orthorhombic Hf1 S4 Sn1 (Cmmm, no. 65) / DFT-r2SCAN / longest distance from S to its first shell of neighbours 2.650 Å
monoclinic ordered Mg0.25Zn0.75S (Pm, no. 6), under uniaxial strain of -2.4% in the [010] direction / DFT-PBEsol / longest distance from S to its first shell of neighbours 2.438 Å / mean transverse strain 0.723 %
orthorhombic Ag1 Cs2 S4 Ta1 (Fddd, no. 70), under uniaxial strain of +1.5% in the [100] direction / DFT-PBEsol / longest distance from S to its first shell of neighbours 2.527 Å / mean transverse strain -0.373 %
monoclinic ordered PdSe1.5S0.5 (P21, no. 4), under uniaxial strain of +1% in the [010] direction / rev-vdW-DF2 / longest distance from S to its first shell of neighbours 2.390 Å / mean transverse strain -0.591 %
Sn2STe (Pm), -0.75% biaxial strain in the (010) plane / DFT-PBEsol / longest distance from S to its first shell of neighbours 2.741 Å / strain normal to the (010) plane 0.451 %
monoclinic As1 Fe1 S1 (P21/c, no. 14), (100)-plane biaxial strain: -1.5% / DFT-PBE (remark: doubtful) / longest distance from S to its first shell of neighbours 2.385 Å / strain normal to the (100) plane 0.494 %
monoclinic Mo1 Re1 S4 (C2/m, no. 12), under uniaxial strain of -1% in the [001] direction / r2SCAN+D3(BJ) / longest distance from S to its first shell of neighbours 2.437 Å / mean transverse strain 0.216 %
orthorhombic Bi1 Li2 S4 Sb1 (Pmma, no. 51), at 0.5 GPa / DFT-r2SCAN / longest distance from S to its first shell of neighbours 2.872 Å / change in volume -0.804 %
orthorhombic ordered W0.5Mo0.5S2 (Pmma, no. 51), at 1 GPa / PBE+D3(BJ) / longest distance from S to its first shell of neighbours 2.404 Å / change in volume -1.827 %
CdZnS2 (Cm), +0.5% uniaxial strain along [001] / DFT-PBEsol / longest distance from S to its first shell of neighbours 2.517 Å / mean transverse strain -0.173 %
orthorhombic Cu1 S2 (Pnnm, no. 58), under uniaxial strain of +1% in the [100] direction / DFT-PBE / longest distance from S to its first shell of neighbours 2.036 Å / mean transverse strain -0.354 %
NbSnS4 (P2/m), -1.5% uniaxial strain along [010] / PBE+D3(BJ) / longest distance from S to its first shell of neighbours 2.636 Å / mean transverse strain 0.342 %